Calculated properties

crystal	system	theory	Zr–O(carboxyl) bond length [Å]	zirconium–ring nitrogen bond length [Å]	shortest distance from Zr to a coordinated hydroxide oxygen [Å]	longest Zr–O(hydroxo) distance [Å]	Zr–O distance to the aqua ligand [Å]
aqueous [Zr(C6H4NO2)(OH)3(H2O)]	distorted octahedral, singlet, ligand bound by 1 carboxyl O and 1 ring N; ligand, in any protonation state: picolinate	B3LYP-D4/C-PCM with no outer waters	2.166	2.408	1.992	2.004	2.365